Calculated properties

formula  method  remark  TS enthalpy at 298 K relative to separated reactants (singlet pathway, step 2 of 2) [kJ mol⁻¹]
gas-phase ligand exchange TiCpCl3 + Al(CH3)3 → Ti(CH3)Cl3 + Al(CH3)2Cp  PBE0-D3(BJ)//ωB97X-D3(BJ)  not checked against measurements; a lower saddle may exist  104.1